With r2SCAN with spin–orbit coupling, we obtain for FeBO3 (Pnma) a magnetic anisotropy constant of 0.016 MJ/m³ and a magnetic anisotropy energy of 0.0046 meV per magnetic atom.